Compound, Symmetry, Case, Functional, Strain-induced change in total energy [meV per atom], ⟨σ_∥⟩ (tension positive) [GPa]
Bi2Te3, R-3m, -1.5% biaxial strain in the (0001) plane, GFN1-xTB (tight binding), 1.838, -0.651
rhombohedral BiFeO3, R3c, -0.75% biaxial strain in the (0001) plane, MACE-MPA-0 (machine-learned potential), 1.394, -2.238